DFT results

formula & space group & system & method & remark & result & experiment \\
\hline
zinc(II) selenide & - & F_Se & hybrid DFT (HSE06) & the host's gap may be too narrow; this method missed its lab check & (-1/+1) defect level above the top of the valence band 2.09 eV; (-1/+1) defect level below the bottom of the conduction band 0.33 eV & - \\
zinc(II) oxide & - & Cu_Zn–V_Zn complex, charge-state-specific ground-state geometry & hybrid DFT (HSE06) & not checked against measurements & (-2/-1) defect level above the top of the valence band 1.17 eV; dε(-1/-2)/dP, referenced to the VBM 8 meV/GPa; ∂(E_CBM − ε(-1/-2))/∂P 8 meV/GPa & - \\
monoclinic HfO2 & P21/c & Ir on Hf's site & DD-RSH-CAM & spin-orbit coupling matters here, and is left out; less sure for a partly filled d or f shell & (+1/+2) defect level above the top of the valence band 1.42 eV; (+1/+2) defect level below the bottom of the conduction band 5.37 eV; (0/+1) defect level above the top of the valence band 2.08 eV; (0/+1) defect level below the bottom of the conduction band 4.70 eV; (-1/0) defect level above the top of the valence band 3.15 eV; (-1/0) defect level below the bottom of the conduction band 3.63 eV & - \\
tungstic oxide & P2_1/c, #14 & B_O, 4e Wyckoff site, 2 W neighbours, mean distance 1.91 Å & hybrid DFT (HSE06) & a lower state may be missing; a less sure level; may be too shallow; an unsure finite-size correction; the host's gap is unsure & (+4/+5) defect level above the top of the valence band 2.80 eV; (+4/+5) defect level below the bottom of the conduction band 0.30 eV & - \\
zinc-blende GaP & F-43m & interstitial Zn & DD-RSH-CAM & a lower state may be missing; the guest may have taken a host atom's site; this method missed its lab check & (0/+2) defect level above the top of the valence band 1.40 eV; (0/+2) defect level below the bottom of the conduction band 0.92 eV & - \\
orthorhombic Sb2Se3 & Pnma & Na on Sb's site, on the 4c site with 6 Se neighbours at a mean 2.95 Å & hybrid DFT (HSE06) & - & (-2/0) defect level above the top of the valence band 0.45 eV; (-2/0) defect level below the bottom of the conduction band 1.01 eV & - \\
α-aluminium oxide & - & Co_i, spin state with total moment 2 μB for defect charge +1 and 1 μB for defect charge 0 & HISS & one charge is never the lowest (negative U); this method missed its lab check & (0/+1) defect level above the top of the valence band 8.41 eV; (0/+1) defect level below the bottom of the conduction band 1.04 eV & - \\
ordered In0.125Al0.875N & Cm, #8 & Ru_i, chemically ordered alloy & hybrid DFT (HSE06) & a lower state may be missing; less sure for a partly filled d or f shell; a charge may not be stable; the host's gap may be too narrow; not converged with the cell's size; this method missed its lab check & (-2/-1) defect level above the top of the valence band 4.46 eV; (-2/-1) defect level below the bottom of the conduction band 0.09 eV & - \\
alpha-GeTe & R3m & Co on Ge's site & hybrid DFT (HSE06) & spin-orbit coupling matters here, and is left out; less sure for a partly filled d or f shell; this method missed its lab check & (-1/0) defect level above the top of the valence band 0.20 eV; (-1/0) defect level below the bottom of the conduction band 0.53 eV & - \\
carbon interstitial embedded in the layer of an unsupported 2H-WS2 monolayer & - & - & rev-vdW-DF2 & the same atoms are lower as another defect; such values missed their lab check & (0/+2) defect level above the top of the valence band -0.07 eV; (0/+2) defect level below the bottom of the conduction band 1.93 eV; ε(+2/0) − E_vac -6.00 eV & - \\
diamond cubic Si & Fd-3m & interstitial Ti & DD-RSH-CAM & a lower state may be missing; a less sure level; may be too deep; less sure for a partly filled d or f shell; this method missed its lab check & (0/+1) defect level above the top of the valence band 0.90 eV; (0/+1) defect level below the bottom of the conduction band 0.18 eV & Si (Fd-3m): defect level above the valence band 0.89 eV (for Ti, donor (0/+), interstitial), defect level below the conduction band 0.27 eV (for Ti, donor (0/+), interstitial) \\
wurtzite GaN & P63mc & Tc on Ga's site, net spin 1 μB at charge +1 and 0 μB at charge 0 & DFT (r2SCAN) & this method missed its lab check & (0/+1) defect level above the top of the valence band 1.97 eV; (0/+1) defect level below the bottom of the conduction band 0.40 eV & - \\
4H-silicon carbide & - & Ta_Si, charge-state-specific ground-state geometry & DFT (r2SCAN) & one charge would lose its carrier to a band; not checked against measurements & (-1/0) defect level above the top of the valence band 2.67 eV; dε(0/-1)/dP, referenced to the VBM 5 meV/GPa; ∂(E_CBM − ε(0/-1))/∂P -3 meV/GPa & - \\
a vacancy of S in free-standing monolayer GaS & - & - & r2SCAN+rVV10 & such values missed their lab check & (-1/0) defect level above the top of the valence band 2.29 eV; (-1/0) defect level below the bottom of the conduction band 0.52 eV; ε(0/-1) − E_vac -4.21 eV; (-2/-1) defect level above the top of the valence band 3.10 eV; (-2/-1) defect level below the bottom of the conduction band -0.30 eV; ε(-1/-2) − E_vac -3.39 eV & - \\
single Ru atom inserted into the a-Si:H network at 10 at.% H & - & lowest-energy site per supercell, averaged over supercells & HSE06 on r2SCAN geometries & not checked against measurements; a learned potential made the glass; an electronic state is unsure; charge or spin leaves the guest in some cells; inside a band & (+1/+2) defect level above the top of the valence band -0.05 eV & - \\
h-BN & P63/mmc & Rh on B's site & r2SCAN+rVV10 with HSE06 band edges & less sure for a partly filled d or f shell; a charge may not be stable; an unsure finite-size correction; the host's gap may be too narrow & (+1/+2) defect level above the top of the valence band 0.08 eV; (+1/+2) defect level below the bottom of the conduction band 5.44 eV; (-3/-2) defect level above the top of the valence band 5.30 eV; (-3/-2) defect level below the bottom of the conduction band 0.22 eV & - \\
2H-molybdenum(IV) sulfide & P6_3/mmc, #194 & Ta_i & DD-RSH-CAM & a lower state may be missing; spin-orbit coupling matters here, and is left out; a less sure level; less sure for a partly filled d or f shell; a charge may not be stable; this method missed its lab check & (+2/+3) defect level above the top of the valence band 0.13 eV; (+2/+3) defect level below the bottom of the conduction band 1.33 eV; (+1/+2) defect level above the top of the valence band 1.03 eV; (+1/+2) defect level below the bottom of the conduction band 0.44 eV; (0/+1) defect level above the top of the valence band 1.12 eV; (0/+1) defect level below the bottom of the conduction band 0.35 eV & - \\
B-tantalum(V) oxide & - & Gd_Ta & r2SCAN with HSE06 band edges + a polaron self-interaction correction & a charge may not be stable; the host's gap is unsure; the carriers probably lie mostly on the host's atoms; 4f levels left out & (-2/-1) defect level above the top of the valence band 1.17 eV; (-2/-1) defect level below the bottom of the conduction band 3.57 eV & - \\
ordered Ge0.25Si0.75 & P-4m2, #115 & Ti_i, chemically ordered alloy & DD-RSH-CAM & a lower state may be missing; a less sure level; less sure for a partly filled d or f shell; a charge may not be stable; this method missed its lab check & (+1/+2) defect level above the top of the valence band 0.13 eV; (+1/+2) defect level below the bottom of the conduction band 0.76 eV & - \\
same-plane sulfur divacancy in freestanding single-layer SnS with the puckered structure & - & - & r2SCAN+rVV10 & the same atoms are lower as another defect; one charge is never the lowest in HSE06 (negative U); such values missed their lab check & (0/+1) defect level above the top of the valence band 0.51 eV; (0/+1) defect level below the bottom of the conduction band 1.35 eV; ε(+1/0) − E_vac -4.44 eV & - \\
Ge_Se defect in a free-standing 2H-WSe2 monolayer & - & - & r2SCAN+rVV10+SOC & such values missed their lab check & (-2/-1) defect level above the top of the valence band 1.71 eV; (-2/-1) defect level below the bottom of the conduction band -0.30 eV; ε(-1/-2) − E_vac -3.38 eV & - \\
Si2ON2 & Cmc21 & interstitial Ni & hybrid DFT (HSE06) & a lower state may be missing; less sure for a partly filled d or f shell; the host's gap may be too narrow; this method missed its lab check & (+1/+2) defect level above the top of the valence band 1.29 eV; (+1/+2) defect level below the bottom of the conduction band 5.30 eV; (0/+1) defect level above the top of the valence band 4.30 eV; (0/+1) defect level below the bottom of the conduction band 2.29 eV; (-1/0) defect level above the top of the valence band 4.81 eV; (-1/0) defect level below the bottom of the conduction band 1.78 eV & - \\
beta-silicon nitride & P6_3/m, #176 & P_Si–H_i complex, total magnetic moment 0 μB for q = +2 and 1 μB for q = +1, metastable configuration at q = +1 & DD-r2SCAN & one charge is never the lowest (negative U); the pair isn't bound at some charges & (+1/+2) defect level above the top of the valence band 4.72 eV; (+1/+2) defect level below the bottom of the conduction band 2.23 eV & - \\
adatom of Al on free-standing pentagonal monolayer PdSe2 & - & - & r2SCAN+rVV10+SOC & such values missed their lab check & (0/+1) defect level above the top of the valence band 0.46 eV; (0/+1) defect level below the bottom of the conduction band 1.14 eV; ε(+1/0) − E_vac -5.14 eV; (-1/0) defect level above the top of the valence band 1.10 eV; (-1/0) defect level below the bottom of the conduction band 0.51 eV; ε(0/-1) − E_vac -4.51 eV & - \\